{"compound": "Sr3Lu2O6", "space_group": "I4/mmm", "system": "conduction-band electrons", "method": "r2SCAN with spin–orbit coupling", "Seebeck coefficient at 600 K and a carrier concentration of 1e+18 cm⁻³ [μV K⁻¹]": -510, "Seebeck coefficient at 600 K and a carrier concentration of 1e+19 cm⁻³ [μV K⁻¹]": -318, "Seebeck coefficient at 600 K and a carrier concentration of 1e+20 cm⁻³ [μV K⁻¹]": -167, "Seebeck coefficient at 600 K and a carrier concentration of 1e+21 cm⁻³ [μV K⁻¹]": -64}
{"compound": "In2Te2Se", "space_group": "Cc", "method": "r2SCAN and r2SCAN+rVV10", "high-frequency dielectric constant": 8.08, "ionic part of the relative permittivity": 4.35, "refr. index": 2.84, "n_max − n_min": 0.084, "normal-incidence reflectance below the band gap": 0.230, "optical polarizability [Å³ per formula unit]": 28.5}
{"compound": "AgCN4H4", "space_group": "P-1", "method": "r2SCAN+rVV10", "phonon contribution to the Helmholtz free energy (T = 50 K) [meV atom⁻¹]": 192, "phonon contribution to the Helmholtz free energy (T = 100 K) [meV atom⁻¹]": 190, "phonon contribution to the Helmholtz free energy (T = 200 K) [meV atom⁻¹]": 181, "phonon contribution to the Helmholtz free energy (T = 298 K) [meV atom⁻¹]": 167, "phonon contribution to the Helmholtz free energy (T = 600 K) [meV atom⁻¹]": 102, "phonon contribution to the Helmholtz free energy (T = 1000 K) [meV atom⁻¹]": -23}
{"compound": "Ba6Mn5O16", "space_group": "Cmce", "method": "r2SCAN+U and HSE06", "band center of the strongest IR absorption [cm^-1]": 385, "IIR of the strongest band [km/mol]": 2927, "total infrared absorption intensity [km/mol]": 22883, "highest infrared-active longitudinal optical mode frequency [cm^-1]": 752}